Crystal & Case & Theory & Remark & Stable charge state q at EF = EV (Si0.5Ge0.5) [e] & q(EF = E_CBM), Si0.5Ge0.5 [e] \\
\hline
Si dangling bond (backed by two Si and one Ge) with B in place of the Si near the interface of SiO2 on Si0.5Ge0.5(001) strained to Si & 0.8 Å deep in Si0.5Ge0.5, measured from interface 2 & TASK & one site in one model; shallow levels aren't counted & 0.00 & -1 \\
Ge vacancy with added H near the interface of pseudomorphic Si0.5Ge0.5 on Si(001) & 3.5 Å deep in Si0.5Ge0.5, measured from interface 1 & TASK & one site in one model; shallow levels aren't counted & 0.00 & -2 \\